First-principles data

amorphous InGaZnO4 (cooled at 270 K/ps), Ga atom (bonded to 4 O; 3.97 Å from the defect) at an O vacancy (charge +2; the missing O was bonded to 1 In, 1 Ga and 1 Zn; nearest metals Ga at 1.7 Å, Zn at 2.4 Å, In at 2.9 Å, Zn at 3.1 Å and In at 3.6 Å)
functional: HSE06 on r2SCAN geometries
remark: such values missed their lab check; a learned potential made the glass; the structure isn't a minimum in HSE06
quadrupole coupling C_Q of ⁷¹Ga: 17.7 MHz